DFT results

Within rev-vdW-DF2//r2SCAN+rVV10, the etch step ClF3(g) → ClF2 (on 1 O) + F (on 1 Mo) (ClF3 breaking its Cl-F bond) on bare α-MoO3(010) (1.29 nm² cell) (remark: not checked against measurements; the slab may be too thin) is found to have an initial-state adsorption energy E_ads (negative values indicate binding) of -0.25 eV and a reaction energy from the separated reactants to the product of 0.18 eV.
an isolated slab with 8 metal-atom layers built from bulk ferroelectric Pca21 ZrO2 in the (011) orientation (polarized along c, with OH⁻ and H⁺ bound to the positive and negative surfaces respectively, each at a coverage of 1 per 38 Å²) was studied in PBEsol on r2SCAN+rVV10 geometries (remark: not checked against measurements; rough, as the bare film leaves this phase), where its H2O adsorption energy per pair of charges placed on the faces, relative to the clean slab (negative if exothermic) equals -0.648 eV.
Within ωB97X-D3(BJ), the gas-phase reaction Ru(cyclo[CHCHCHCHN])(EtCp) + SiF(OSiH3)3 → Ru(EtCp)F + Si(OSiH3)3(cyclo[NCHCHCHCH]) (second reactant: a molecular model of a fluoride; surface modeled: silica) is found to have a new Ru–F bond length in the first product of 1.91 angstrom, a Ru–F Mayer bond order in the first product (new bond) of 0.64 and a Ru Hirshfeld charge (first product) of 0.38 e.
Within optB88-vdW//rev-vdW-DF2, the dissociation of adsorbed Mo(OH)F4 into adsorbed MoOF4 and H on Mo(110) (remark: this method puts whole depositions too far uphill) is found to have an energy change of the surface reaction, each species adsorbed on its own of -0.70 eV.
S⁻ formation from gaseous RuS3 by electron-induced ion-pair dissociation, leaving a rearranged RuS2⁺ fragment was studied in ωB97M-V//ωB97X-D3(BJ) (remark: not checked against measurements; unsure, as CCSD(T) disagrees; the double hybrid and the other functionals disagree; spin-contaminated), where its thermochemical threshold at 0 K equals 8.89 eV.
one Ag atom on free-standing monolayer 1H-WSe2 with one W vacancy was studied in HSE06+rVV10 on r2SCAN+rVV10 geometries (remark: the same calculation in r2SCAN+rVV10 missed its lab check), where its binding strength at the deepest site, measured from the isolated atom (positive if bound) equals 3.44 eV, its ETS (through-sheet penetration, free atom = 0) equals -3.38 eV, its ΔE_min (ref. adatom on pristine sheet) equals -2.83 eV and its ETS for penetration vs. adatom on the pristine sheet equals -2.78 eV.
Within r2SCAN+rVV10//rev-vdW-DF2, O2* on Ir(111) at an acac precoverage of 1.9 nm⁻² (1.61 nm² cell, acac: acetylacetonate) (remark: the same calculation in rev-vdW-DF2 missed its lab check on clean surfaces; an adsorbed state may be short-lived; the clean surface's cell may differ in width) is found to have an adsorption energy penalty vs. the clean surface (positive = weaker binding) of -0.32 eV.
the elementary step Ru(C2H5)(CO)* + * → Ru(CO)* + C2H5* on Ru(10-15) was studied in harmonic transition-state theory on rev-vdW-DF2 (remark: this method missed its lab check on barriers), where its log10(k1/s⁻¹), forward step, T = 200 °C equals 8.9, its log10(k1/s⁻¹), forward step, T = 300 °C equals 9.5, its log10(k1/s⁻¹), forward step, T = 400 °C equals 10.0 and its log10 of the backward rate constant in site⁻¹ s⁻¹ at 300 °C and unit coverages equals 8.2.
H migration by the interstitial mechanism in CuAu-I ordered InGaAs2 [P-4m2] (an ordered alloy, path: the lowest for long-range travel along one line, charge +1) was studied in r2SCAN meta-GGA (remark: a rival form or path lies close; not checked against measurements), where its activation volume for migration (positive when the barrier increases with pressure) equals -8.6 Å3, its strain derivative of the migration barrier for biaxial strain in the (001) plane (tensile positive) equals 83 meV/%, its smallest (signed) strain coefficient of the migration barrier over all orientations, uniaxial tension along tetragonal [100] equals 6 meV/% and its largest (most positive) strain coefficient of the migration barrier over all orientations, uniaxial tension along tetragonal [100] equals 75 meV/%.
B2 IrLu [No. 221] (DFT-r2SCAN optimised crystal structure) was studied in r2SCAN + spin-orbit coupling, where its Sharvin conductance per unit area through the (001) plane equals 0.239 ×10¹⁵ S/m², its Sharvin conductance per unit area through the (110) plane equals 0.264 ×10¹⁵ S/m² and its Sharvin conductance per unit area through the (111) plane equals 0.273 ×10¹⁵ S/m².
wurtzite-type GaN with magnesium substituted on 16.7% and hafnium on 16.7% of the cation sites ((0001) layer biaxially strained by +2%, one Ga32Mg8Hf8N48 quasirandom cell, no configurational averaging) was studied in r2SCAN+rVV10, where its effective coordination number of gallium equals 3.9, its average bond length lav of Ga equals 1.970 angstrom, its effective coordination number of magnesium equals 4.0, its average bond length lav of Mg equals 2.085 angstrom, its effective coordination number of hafnium equals 4.0 and its average bond length lav of Hf equals 2.058 angstrom.
Within rev-vdW-DF2, BC on the Al-terminated (110) surface of Al3Ti is found to have a shortest B–Al bond length between adsorbate and surface of 2.07 angstrom, a shortest B–Ti bond length between adsorbate and surface of 2.43 angstrom, a shortest C–Al bond length between adsorbate and surface of 1.99 angstrom, a shortest C–Ti bond length between adsorbate and surface of 2.17 angstrom and a d(B–C) in the adsorbate of 1.53 angstrom.
Within ωB97X-D3(BJ), gaseous ZrCl3(NHMe)⁺ (doublet, cation of: trichloro(methylamido)zirconium) is found to have a zero-point vibrational energy (ZPVE) of 1.526 eV.
Ta on W's site in free-standing monolayer 2H-WTe2 was studied in HSE06 hybrid DFT, where its favored charge state with the Fermi energy at the gap centre equals -1 e, its q_max (stable charge states) equals 0.00 e and its lower limit of the stable charge-state range equals -1 e.
Within r2SCAN meta-GGA, Ti segregant at the coincidence interface between Cu(111) and β-Si3N4(0001) (area per solute 0.50 nm², supercell with 9:1 surface cells, rotation angle 0°, in-plane strains in Si3N4 of -0.3% and -0.3%) (remark: not checked against measurements; an idealized interface, with no sites tried inside the Si3N4; the conductor would break within itself first; the fracture surfaces are metastable; includes a transfer of charge that parted faces wouldn't have) is found to have a surface segregation energy, substitutional solute in bulk Cu to the Si3N4 fracture surface, negative if bound of -1.64 eV.
Cr on Ni's site at the 1/2⟨110⟩ edge dislocation in Ni [Fm-3m] (Burgers vector 1/2⟨110⟩, line along ⟨112⟩, glide plane (111), one defect per 8.7 Å of line) was studied in RPBE, where its nearest-neighbor distance of Cr in the bulk equals 2.52 angstrom and its net charge on the chromium atom from Löwdin population analysis, in the bulk equals 0.23 e.
The reaction IMe → C5H7N2* + H* (by C-H scission; IMe = 1,3-dimethylimidazol-2-ylidene) on clean Cu(111) (surface cell area 0.88 nm²) was studied in RPBE//r2SCAN+rVV10 (remark: not checked against measurements), where its E(adsorbed products) − E(separated reactants) equals 0.25 eV.
Within DD-PBE0 on HSE06 geometries, Na on In's site in bixbyite In2O3 [Ia-3] (charge -1, spin 1/2, on the In site with 6 O at a mean 2.18 Å, about C1 symmetry) (remark: this charge is never the stable one) is found to have an integrated spin density summed over all In sites of -0.02 electrons, an integrated spin density summed over all Na sites of 0.00 electrons and an integrated spin density summed over all O sites of 1.02 electrons.
Off-center substitutional F at the Ru site in ruthenium monoaluminide [No. 221] was studied in LAK + defect scattering theory (remark: not checked against measurements), where its Δρ0/c in the dilute limit equals 9.92 μΩ cm per at.%.
A Zn atom (bonded to 4 O; 2.48 Å from the defect) at interstitial H (charge -1; as a hydroxyl; nearest metals Zn at 2.4 Å, Zn at 2.5 Å, In at 2.7 Å, In at 2.8 Å and Ga at 3.2 Å) in melt-quenched amorphous InGaZnO4 (quench rate 270 K/ps) was studied in HSE06 on r2SCAN geometries (remark: such values missed their lab check; a learned potential made the glass; metals trap two of the electrons, and in HSE06 such forms are almost never as stable as charge +1), where its C_Q (e²qQ/h) of ⁶⁷Zn equals -31.0 MHz.
Within HSE06 hybrid DFT, O vacancy decorated with 2 H atoms near the amorphous Al2O3/amorphous In3GaZn2O8 interface (5.2 Å from interface 1 on the amorphous Al2O3 side) (remark: one site in one model; a metastable level; this method missed its lab check) is found to have a defect level (+1/0) above EV of a-In3GaZn2O8 of 1.50 eV.
Within r2SCAN + Landauer transport, the CsCl-type NiAl Σ3 (112)[1-10] symmetric tilt boundary with S replacing Al (solute coverage 1.24 atoms/nm²) (remark: this method missed its lab check on pure metals' clean boundaries; may not be converged) is found to have a segregation-induced change in GB specific resistance of 0.173 fΩ m², a RA product of 0.463 fΩ m², an average electron reflection coefficient of 32.7 % and a specific Landauer conductance (per unit area) of 0.7048 ×10¹⁵ S/m².
Within r2SCAN on r2SCAN+rVV10 geometries, an I atom (in HfI3; bonded to Hf; accepting an H bond from O; one of 3 alike) of the adsorbed product of the step O-H* + HfI4 → O-HfI3* + HI on OH-terminated α-cristobalite SiO2(101) bearing 4.9 single Si–OH groups per square nanometer (areal coverage of 0.61 per square nanometer) (remark: the product may have lower forms) is found to have a ground-state QTAIM charge of I of -0.54 e, a Bader charge on core-ionised I, counting the hole's positive charge of 0.13 e, a Bader electrons gained by the adsorbate upon core-hole creation (overestimates the charge transfer) of 0.15 and a peak-to-peak variation of the initial-state iodine 3d5/2 shift among like atoms of 0.45 eV.
Within rev-vdW-DF2, a substitutional Zn impurity at a lattice site 3.7 Å beneath the (100) surface of Rh (remark: this method missed its lab check on pure metals) is found to have a substitution energy of Zn for Rh relative to bulk Zn and bulk Rh of -0.33 eV.
the V_O-2H complex in a-InGaZnO with In:Ga:Zn = 1:1:2 (averaged across sites) was studied in HSE06 + transition-state theory with r2SCAN prefactors (remark: a learned potential made the glass; not checked against measurements; in r2SCAN it would probably ionise first at some sites), where its lg of the lowest-barrier 2 metal–H → metal–H + hydroxyl rate in s⁻¹, 0 charge state, 100 °C equals -0.6, its lg of the lowest-barrier 2 metal–H → metal–H + hydroxyl rate in s⁻¹, 0 charge state, 250 °C equals 3.3 and its lg of the lowest-barrier 2 metal–H → metal–H + hydroxyl rate in s⁻¹, 0 charge state, 400 °C equals 5.5.
Within r2SCAN meta-GGA, the point defect N_{i} in Al3Ru2 [No. 139] (at 1 bar N2, assuming no compound formation) (remark: not checked against measurements) is found to have a common logarithm of the equilibrium N-to-host atom ratio in solid solution at 100 °C of -10.3, a common logarithm of the equilibrium N-to-host atom ratio in solid solution at 400 °C of -7.9 and a common logarithm of the equilibrium N-to-host atom ratio in solid solution at 800 °C of -6.8.
Within r2SCAN molecular dynamics, the recoil ejection of H from the surface of (110)-oriented Si slab with each top Si atom singly terminated by H (primary knock-on atom H in the topmost position, 1 H–Si bond to the slab, directed along the normal toward vacuum, 1.25 nm² cell, 0 K) (remark: this method missed its lab check on differences between elements' cohesive energies) is found to have an Eth for recoil ejection of 3.69 eV and a threshold recoil energy / frozen-atom removal energy of 1.06.
the capture of a free electron by vapor-phase Si(SiH3)F3 with dissociation to SiF3⁻ + SiH3 was studied in ωB97M-V//ωB97X-D3(BJ) (remark: not checked against measurements), where its thermochemical threshold at 0 K equals 1.06 eV.
Within GGA-PBEsol, antipolar orthorhombic (Pbca) ZrO2 with Ta on 12.5% of the cation sites and compensating vacancies on 3.12% of the cation sites (stress-free, one quasi-random Zr27Ta4O64 cell) (remark: not checked against measurements) is found to have a shortest axis of the pseudocubic unit cell of 4.995 angstrom, a bpc (apc ≤ bpc ≤ cpc) of 5.060 angstrom and a longest pseudocubic lattice constant of 5.228 angstrom.
H3O⁺-assisted cleavage of the Si–N bond by HF in water for the Si(CH3)3-NHSiH3 cluster model of SiCN (3 more waters included explicitly, 1 mol dm⁻³ etchant with its components already associated, proceeds directly with no adduct) was studied in ωB97M-V/C-PCM//B3LYP-D4 (remark: this method missed its lab check), where its Gibbs free energy of the reactant complex relative to the separated reactants at 25 °C equals -13.2 kJ mol⁻¹, its free energy of activation (ΔG‡) measured from the separate reactants for Si-N bond rupture accompanied by Si-F bond formation and hydrogen transfer at 25 °C equals 24.2 kJ mol⁻¹ and its ΔGPC relative to isolated reactants (T = 25 °C) equals -72.0 kJ mol⁻¹.
a substitutional fluorine impurity (F_O) in amorphous In-Ga-Zn-O of composition In:Ga:Zn = 3:1:2 (oxygen position formerly bound to one gallium (1.90 Å) and two indium atoms (2.04, 2.20 Å)) was studied in HISS (remark: a learned potential made the glass; not checked against measurements; one site in one model), where its charge-state transition level (−1/+1) under the CBM equals -0.71 eV.
the gas-phase reaction AlH2(acac) → AlH(acac) + H (acac: acetylacetonate) was studied in a collision-limit estimate on ωB97M-V//PBE0-D3(BJ) with Lindemann falloff (remark: not checked against measurements), where its log₁₀ kub (s⁻¹), upper bound at T = 300 °C and p(N2) = 100 Pa equals -14.9.